Measurements on unstrained Ag3Sb (phase not stated) find a band gap of 0 eV (metallic, no gap). With WC, we obtain for Ag3Sb in Pmm2, orthorhombic (ε_[100] = +1.6%, uniaxial) a calculated band gap of 0.00 eV.
Calculations on ZrPdNi2Si4 in Pm, monoclinic (+4.5% (001) biaxial strain) with LDA yield a calculated band gap of 0.00 eV.
In the lab, unstrained PdCu3 (Fm-3m) shows a band gap of 0 eV (a metal, no gap). Calculations on Cu3Au-type PdCu3 (lattice parameters set to AuCu3 values) with PBE yield a calculated band gap of 0.00 eV.
Experiment gives Pb0.5Sr0.5TiO3 (alloy) an optical gap of 3.55 eV (film). With PBEsol, we obtain for SrPbTi2O6 in P4/mmm, tetragonal (lattice parameters set to SrPbHf2O6 values) a calculated band gap of 1.59 eV.
With GLLB-SC, we obtain for Zn2SSe in F-43m, cubic a calculated band gap of 2.54 eV.
With r²SCAN, we obtain for Ca2ScTaO6 in Pmm2, orthorhombic a calculated band gap of 3.33 eV.
Calculations on RbBa2PCl2 in P-6m2, hexagonal (lattice parameters set to CsBa2PCl2 values) with PBE0 yield a calculated band gap of 2.54 eV.
Calculations on Ba2LaNbO6 in Fm-3m, cubic with GW (G₀W₀@PBE) yield a calculated band gap of 4.35 eV.